Ge(100)(2×1)-H (one H atop each dimer atom) with 6.3 Cl per nm² substituted for H, removal of one surface atom as GeCl2(g), 1.28 nm² surface cell | r2SCAN+rVV10 (remark: not checked against measurements; an upper bound) | removal energy at the easiest site found, with any ligands taken from the surface 3.69 eV